Simulation summary

We ran DFT (r2SCAN) on SrGaSnH (P3m1) (on the lattice of SrGaGeH) (remark: without LO-TO splitting) and found that its highest phonon wavenumber at q = 0 (without LO–TO splitting) is 1306 cm⁻¹.